Compound  System  Method  Remark  Result
COOH adsorbed on the Mo(321) surface with 1.8 preadsorbed acetylacetonate ligands per nm²  1.67 nm² cell, acac: acetylacetonate  RPBE//rev-vdW-DF2  the same calculation in rev-vdW-DF2 missed its lab check on clean surfaces; the layer has a lower arrangement that the search missed  formation energy (against H2O(g), CH4(g) and H2(g)) 1.36 eV
AlCpI adsorbed on Al/Cu-terminated θ-CuAl2(101)  -  RPBE//rev-vdW-DF2  the same calculation in rev-vdW-DF2 missed its lab check; some starts fell apart, so it may be short-lived  formation energy (against Al(s), CH4(g), HI(g) and H2(g)) 5.39 eV
H(ads) on Ir(100)  -  optB88-vdW//rev-vdW-DF2  the same calculation in rev-vdW-DF2 missed its lab check  formation energy (against H2(g)) -0.60 eV
SiH2CH3 adsorbed on Si-terminated tetragonal MoSi2(112) precovered with 6.5 Br per nm²  1.24 nm² cell  optB88-vdW//rev-vdW-DF2  the same calculation in rev-vdW-DF2 missed its lab check on clean surfaces; the surface itself rearranges; the layer rearranges into a higher form than its reference, and a lower one may exist; the layer has a lower arrangement that the search missed  formation energy (against CH4(g), SiH4(g) and H2(g)) 0.04 eV; change in adsorption energy from the clean surface (positive if weaker) 0.70 eV
V_O near the Al2O3/InP(001) interface (In-terminated InP)  0.7 Å into the amorphous Al2O3 from interface 2, the lower cation-terminated (001) face of InP against Al2O3, at a site bonded to 2 Al + 1 In, Fermi level at the VBM of InP, against O2 molecules  HSE  one site in one model; a lower structure may be missing; not checked against measurements  formation energy (charge +2) 4.38 eV
AlH(CH3) adsorbed on the mixed aluminum/cobalt-terminated (110) face of CoAl already covered with 6.6 chlorine atoms per square nanometer  0.91 nm² cell  r2SCAN+rVV10//rev-vdW-DF2  the same calculation in rev-vdW-DF2 missed its lab check on clean surfaces; a bond is so stretched that an adsorbate may be little more than its pieces; an adsorbed state may be short-lived; the slab's lower magnetic state isn't used  formation energy (against Al(s) and CH4(g)) -1.46 eV; change in adsorption energy from the clean surface (positive if weaker) 0.31 eV
H* on N-precovered, Si-terminated tetragonal WSi2(112) (9.6 N/nm²)  1.24 nm² cell  RPBE//rev-vdW-DF2  the same calculation in rev-vdW-DF2 missed its lab check on clean surfaces; the surface itself rearranges; the layer has a lower arrangement that the search missed; may include a further rebuilding of the surface  formation energy (against H2(g)) -1.22 eV; change in adsorption energy from the clean surface (positive if weaker) -0.70 eV
V_O near an interface of Hf0.5Zr0.5O2/SiO2/Si(001)  2.2 Å into the amorphous SiO2 from interface 4, the lower (001) face of Si against SiO2, at a site bonded to 2 Si, Fermi level at the VBM of Si, against O2 molecules  r²SCAN  one site in one model; not checked against measurements  formation energy (charge +1) 5.89 eV; formation energy (charge 0) 5.30 eV
atomic H adsorbed on Al-terminated γ-TiAl(110) precovered with 21.2 F per nm²  1.37 nm² cell  optB88-vdW//rev-vdW-DF2  the same calculation in rev-vdW-DF2 missed its lab check on clean surfaces; the surface itself rearranges; the layer rearranges into a lower form than its reference; an adsorbed state may be short-lived; may include a further rebuilding of the surface; the layer is metastable  formation energy (against H2(g)) -0.15 eV; change in adsorption energy from the clean surface (positive if weaker) 0.40 eV
SiH2Cl adsorbed on silicon-terminated IrSi(011) (lattice axes b < a < c) with a precoverage of 5.1 F per nm²  1.57 nm² cell  rev-vdW-DF2  this method missed its lab check on clean surfaces  formation energy (against SiH4(g), HCl(g) and H2(g)) -2.01 eV; change in adsorption energy from the clean surface (positive if weaker) 0.42 eV
H_i in the interfacial region of Si4O5N2 on Si(001)  1.3 Å into the Si from interface 1, bonded to 1 N at charge +1, bonded to 1 Si at charge -1, Fermi level at the VBM of Si, against H2 molecules  HSE  one site in one model; not checked against measurements  formation energy (charge -1) 1.85 eV
CH3C(C)C(CH)CH3 on Al/Ru-terminated RuAl(110)  -  optB88-vdW//rev-vdW-DF2  the same calculation in rev-vdW-DF2 missed its lab check  formation energy (against CH4(g) and H2(g)) 4.87 eV
H_i in the interfacial region of SiO2 on Si(110)  5.2 Å into the amorphous SiO2 from interface 2, bonded to 1 O at charge +1, bonded to 1 Si at charge -1, Fermi level at the VBM of Si, against H2 molecules  HISS  one site in one model; its depth differs with its charge; not checked against measurements  formation energy (charge -1) 3.37 eV
Ru(PhEt) adsorbed on Ru(10-15) precovered with 13.3 O per nm²  1.35 nm² cell, PhEt: ethylbenzene  RPBE//rev-vdW-DF2  the same calculation in rev-vdW-DF2 missed its lab check on clean surfaces; the search may have missed a lower arrangement of the layer  formation energy (against Ru(s), CH4(g) and H2(g)) 9.19 eV
Cl interstitial in amorphous In-Ga-O (In:Ga = 1:5)  at a site where it rests at charge -1 as a chloride ion, with Cl bonded to In at 2.52 Å, Ga at 2.66 Å, Fermi level at the conduction band minimum, against ½Cl2  HSE06 (relaxed in HSE06)  a learned potential made the glass; not checked against measurements; one site in one model; includes a lasting rearrangement of the glass  formation energy (charge -1) -1.05 eV
vacant oxygen site near the boundary between (11-20)-oriented ZnO and its amorphous Al2O3 overlayer  4.2 Å into the amorphous Al2O3 from interface 2, at a site bonded to 3 Al, Fermi level at the VBM of ZnO, against O2 molecules  HISS  one site in one model; not checked against measurements  formation energy (charge +1) 3.89 eV; formation energy (charge 0) 7.18 eV
polar-face SiO2/4H-SiC structure with one Si atom near the interface replaced by Al  3.2 Å into the 4H-SiC from interface 1, the Si face, (0001), of 4H-SiC against SiO2, at a site bonded to 4 C, Fermi level at the VBM of 4H-SiC, against fcc Al and Si  HISS  one site in one model; a charge may be bound only by the small cell; a hybrid's energy for a metal is a doubtful reference; not checked against measurements  formation energy (charge 0) 2.23 eV
CHCF2 adsorbed on Rh(100)  -  r2SCAN+rVV10//rev-vdW-DF2  the same calculation in rev-vdW-DF2 missed its lab check  formation energy (against CH4(g), HF(g) and H2(g)) 2.88 eV
Ti(C6H6)2(NH3) on N/Ti-terminated TiN(100)  -  r2SCAN+rVV10//rev-vdW-DF2  the same calculation in rev-vdW-DF2 missed its lab check  formation energy (against Ti(s), CH4(g), NH3(g) and H2(g)) 13.15 eV
SiH3 adsorbed on Si-terminated CoSi2(111) precovered with 5.4 CH3 per nm²  1.12 nm² cell  rev-vdW-DF2  this method missed its lab check on clean surfaces; the surface itself rearranges  formation energy (against SiH4(g) and H2(g)) -0.72 eV; change in adsorption energy from the clean surface (positive if weaker) 0.16 eV
single O vacancy in the near-interface region of an amorphous Al2O3/(-201)-oriented β-Ga2O3 structure  1.4 Å into the amorphous Al2O3 from interface 1, at a site bonded to 3 Al, Fermi level at the VBM of β-Ga2O3, against O2 molecules  r²SCAN  one site in one model; not checked against measurements  formation energy (charge +1) 4.51 eV; formation energy (charge 0) 7.20 eV
CH3CH2CHC adsorbed on Al/Cu-terminated η2-CuAl(001) (axes b < c < a)  -  r2SCAN+rVV10//rev-vdW-DF2  the same calculation in rev-vdW-DF2 missed its lab check  formation energy (against CH4(g) and H2(g)) 4.38 eV
adsorbed Zr(C2H5)I3 on the Al-terminated ZrAl3(110) slab in the D0₂₃ structure  -  rev-vdW-DF2  this method missed its lab check  formation energy (against Zr(s), CH4(g), HI(g) and H2(g)) -5.10 eV
H interstitial in amorphous In-Sn-O (In:Sn = 9:1)  mean over sites, Fermi level at the conduction band minimum, against ½H2  HSE  a learned potential made the glass; not checked against measurements  formation energy (charge +1) -1.27 eV; formation energy (charge -1, counting only the hydride at -1) 1.76 eV
O interstitial near the amorphous Al2O3/amorphous SiO2 interface  0.5 Å into the amorphous Al2O3 from interface 2, bonded to 1 O + 1 Si at charge +1, bonded to 1 Al + 1 Si at charge -2, Fermi level at the VBM of amorphous Al2O3, against O2 molecules  HSE  one site in one model; not converged with the cell's size; not checked against measurements  formation energy (charge +1) 0.13 eV
PtCp adsorbed on Pt(111)  -  RPBE//rev-vdW-DF2  the same calculation in rev-vdW-DF2 missed its lab check  formation energy (against Pt(s), CH4(g) and H2(g)) 6.15 eV
EtCp adsorbed on Ni/Si-terminated NiSi(111) precovered with 1.3 (EtCp) per nm²  1.54 nm² cell  r2SCAN+rVV10//rev-vdW-DF2  the same calculation in rev-vdW-DF2 missed its lab check on clean surfaces  formation energy (against CH4(g) and H2(g)) 6.05 eV
Cu on Ga's site near the interface of amorphous Al2O3 on amorphous InGa3Zn2O8  0.4 Å into the amorphous InGa3Zn2O8 from interface 1, at a site bonded to 4 O, Fermi level at the VBM of amorphous InGa3Zn2O8, against fcc Cu and α-Ga  r²SCAN  one site in one model; not converged with the cell's size; not checked against measurements  formation energy (charge -2) 7.13 eV